Al2Ga2P2AsSb (space group Pmm2) by HSE06 -> calculated electronic band gap 1.23 eV
In₃AlP₂As₂ (space group Amm2) by HSE06 -> lowest optical phonon frequency at Γ (imaginary shown as negative) 49.17 cm^-1